Calculated properties

- Cs₂ZnSi in Cmcm, orthorhombic, under biaxial strain of -1% in the (001) plane: PBEsol+D3(BJ) hole mass (harmonic mean over directions) 0.516 m_e
- CO₂ (carbon dioxide) in Pbcn, orthorhombic, under 4.5 GPa pressure: HSE06+D3 (remark: doubtful) hole mass (harmonic mean over directions) 2.216 m_e
- Sr2TiPbO6 in R-3: HLE17 (remark: doubtful) hole mass (harmonic mean over directions) 2.274 m_e
- BaIn₂O₄ in P2₁/m, monoclinic, under biaxial strain of +0.8% in the (100) plane: r²SCAN (remark: doubtful) hole mass (harmonic mean over directions) 1.586 m_e